At the revPBE level, Cu₅In₃O₄ (No. 8) shows a calculated band gap of 0.00 eV. According to PBE, BC2N (Pmm2) has a calculated band gap of 1.68 eV. In the lab, BC2N (phase not stated) shows a band gap of 2.0 eV. At the HSE06@PBE level, LiCaN (Pnma) (+2% biaxial strain in the (001) plane, other dimensions held) shows a calculated band gap of 2.41 eV. According to vdW-DF2, Ni₁₁Ge₂Te₄ (No. 99) (under an applied pressure of 2 GPa) has a calculated band gap of 0.00 eV. At the r2SCAN level, a freestanding sheet of Al₃Se₂S shows a calculated band gap of 2.33 eV. According to PBEsol, TlGaSTe (Fmmm) has a calculated band gap of 0.00 eV. According to HSE06@PBE, MgCaS₂ (No. 227) has a calculated band gap of 3.86 eV. At the HSEsol level, AlGa₂ScO₆ (No. 8) shows a calculated band gap of 5.28 eV. According to r2SCAN, Zn₂CdMgTe₄ (No. 8) (+1.5% biaxial strain parallel to (001)) has a calculated band gap of 1.68 eV. According to PBE, a freestanding sheet of GeSb₂Te₄ has a calculated band gap of 0.33 eV. According to PBE0, α-V2O5 (Pmmn) (-0.5% biaxial strain in the (100) plane) has a calculated band gap of 4.07 eV. When unstrained V2O5 (Pmmn) is measured, the band gap is 2.23 eV. According to LDA, ordered Cs₀.₇₅Rb₀.₂₅F (No. 65) has a calculated band gap of 4.87 eV. According to PBEsol, ReO3-type WO₃ (-0.75% biaxial strain parallel to (110)) has a calculated band gap of 0.52 eV. Experiment gives unstrained WO3 (monoclinic, P21/c) a band gap of 2.8 eV. At the WC+SOC level, ordered Ta₀.₅Nb₀.₅C (No. 123) (uniaxial [110] strain of +1.5%) shows a calculated band gap of 0.00 eV. At the HSE06 level, WN₂ (No. 187) (uniaxially strained by +2% along [11̄00], zero transverse strain) shows a calculated band gap of 1.59 eV. According to r2SCAN, a freestanding sheet of ZrS₂ (lattice fixed to that of ZrSe₂) has a calculated band gap of 1.91 eV.